Calculated properties

compound & system & theory & remark & result \\
\hline
thermal ALD of NiSi on Ni/Si-terminated NiSi(111) from Ni(EtCp)2, then SiH2Cl2 & doses: 10 Pa for 2 s then 100 Pa for 10 s, with 5 s purges & a mean-field microkinetic model on rev-vdW-DF2 (worse than guessing on published processes) & this model missed its lab check; growth from the precursor alone may be false; the model has no sink for the precursor's carbon, so any that stays limits growth; no growth of NiSi, with solid C favoured; that may be false, as this functional puts deposition too far uphill & net Ni growth per cycle (200 °C) 0.0076 atoms/nm²; net Si growth per cycle (200 °C) 0.00 atoms/nm²; net Ni growth per cycle (300 °C) 0.075 atoms/nm²; net Si growth per cycle (300 °C) 0.00 atoms/nm² \\
thermal ALD of Ni on Ni(111) from Ni(CH2CHCH2)Cp, then N2O & doses: 10 Pa for 2 s then 100 Pa for 10 s, with 5 s purges & a mean-field microkinetic model on r²SCAN+rVV10//rev-vdW-DF2 (worse than guessing on published processes) & this model missed its lab check; the model has no sink for the precursor's carbon, so any that stays limits growth; self-limited growth & net Ni growth per cycle (300 °C) 2.8 atoms/nm²; net Ni growth per cycle (400 °C) 3.0 atoms/nm² \\